First-principles data

MoSn2S4Se2 (space group C2/m) was studied in r2SCAN+rVV10, where its net magnetic moment μ equals 0.22 Bohr magnetons per atom.